{"formula": "BaSr2Mg2As4 (barium strontium magnesium arsenide)", "sg": "C2/m", "xc": "PBEsol", "cell volume per atom [Å3/atom]": 26.9}
{"formula": "Ga2AlP2As", "sg": "P-3m1", "xc": "optPBE-vdW", "cell volume per atom [Å3/atom]": 18.1}
{"formula": "Ba2FeO2F2", "sg": "I4/mmm", "xc": "r²SCAN", "cell volume per atom [Å3/atom]": 17.2}
{"formula": "K2CdGeO4", "sg": "I-4", "xc": "PBEsol", "cell volume per atom [Å3/atom]": 16.5}